{"compound": "CuV₁₂Ge₃", "space_group": "Pmmm, No. 47", "method": "optB86b-vdW", "electronic DOS in a window of about ±0.4 eV centered on the Fermi energy [states/eV per atom]": 1.311}
{"compound": "Sn₂Ag₅Au₅", "space_group": "C2/m, No. 12", "system": "cadmium incorporated on the gold sublattice (next to 7 Ag, 3 Au and 2 Sn), 1 in 15", "method": "DFT-LDA", "electronic DOS in a window of about ±0.4 eV centered on the Fermi energy [states/eV per atom]": 0.287}
{"compound": "PdIr₂Y₃", "space_group": "Cmmm, No. 65", "method": "LAK", "electronic DOS in a window of about ±0.4 eV centered on the Fermi energy [states/eV per atom]": 0.396}
{"compound": "Cu₂Au₁₃", "space_group": "P1̄, No. 2", "method": "DFT-LDA", "electronic DOS in a window of about ±0.4 eV centered on the Fermi energy [states/eV per atom]": 0.285}
{"compound": "Sn₂Al₃CoLa₃", "space_group": "P31m, No. 157", "method": "mBEEF", "remark": "doubtful: the average over energy may be far from the value at the Fermi level itself, and can even change the other way", "electronic DOS in a window of about ±0.4 eV centered on the Fermi energy [states/eV per atom]": 0.491}
{"compound": "Ti8N3O", "space_group": "C2/m", "system": "P substituting for N (site 1 of 2), 1 in 9", "method": "DFT (r2SCAN)", "electronic DOS in a window of about ±0.4 eV centered on the Fermi energy [states/eV per atom]": 0.639}
{"compound": "AlWTi₂", "space_group": "Fm3̄m, No. 225", "system": "hafnium incorporated on the titanium sublattice, 1 in 16", "method": "r2SCAN+SOC", "electronic DOS in a window of about ±0.4 eV centered on the Fermi energy [states/eV per atom]": 0.601}
{"compound": "Sn₄SbP₂", "space_group": "R3̄m, No. 166", "system": "bismuth incorporated on the tin sublattice (6-fold site), 1 in 16", "method": "r2SCAN+rVV10", "electronic DOS in a window of about ±0.4 eV centered on the Fermi energy [states/eV per atom]": 0.304}
{"compound": "Cu₆Pt₅Ni₃Co₂", "space_group": "P1, No. 1", "method": "hybrid DFT (HSE06)", "electronic DOS in a window of about ±0.4 eV centered on the Fermi energy [states/eV per atom]": 0.322, "spin polarization P close to the Fermi level [%]": -13.64, "maximum local spin moment [μ_B]": 2.411}
{"compound": "L21 AlTiZr₂", "system": "yttrium incorporated on the zirconium sublattice, 1 in 16", "method": "hybrid DFT (HSE06)", "electronic DOS in a window of about ±0.4 eV centered on the Fermi energy [states/eV per atom]": 0.485, "spin polarization P close to the Fermi level [%]": -35.25, "total magnetization of the cell [μ_B]": 22.52, "maximum local spin moment [μ_B]": 1.872}
{"compound": "Zr3Co4Ge4", "space_group": "C2/m", "method": "DFT (r2SCAN)", "electronic DOS in a window of about ±0.4 eV centered on the Fermi energy [states/eV per atom]": 0.685}
{"compound": "PdRuYSi₂", "space_group": "I4̄m2, No. 119", "method": "r2SCAN+SOC", "electronic DOS in a window of about ±0.4 eV centered on the Fermi energy [states/eV per atom]": 0.418}
{"compound": "AlCo₄Ti₃", "space_group": "P4/mmm, No. 123", "system": "lead incorporated on the aluminum sublattice, 1 in 4", "method": "r2SCAN+rVV10", "electronic DOS in a window of about ±0.4 eV centered on the Fermi energy [states/eV per atom]": 0.388, "spin polarization P close to the Fermi level [%]": 83.07, "total magnetization of the cell [μ_B]": 12.81, "maximum local spin moment [μ_B]": 1.236}
{"compound": "Zn₂Ag₅Mg₅", "space_group": "C2/m, No. 12", "system": "neutral vacancy on the silver sublattice (13-fold site), 36-atom cell", "method": "r2SCAN+rVV10", "electronic DOS in a window of about ±0.4 eV centered on the Fermi energy [states/eV per atom]": 0.290}
{"compound": "AgIr₃La₂Sb₄", "space_group": "P4̄m2, No. 115", "system": "indium incorporated on the iridium sublattice (4-fold site), 1 in 12", "method": "HSE12", "electronic DOS in a window of about ±0.4 eV centered on the Fermi energy [states/eV per atom]": 0.286}
{"compound": "Al₆Co₅", "space_group": "Immm, No. 71", "method": "OFR2", "electronic DOS in a window of about ±0.4 eV centered on the Fermi energy [states/eV per atom]": 0.435}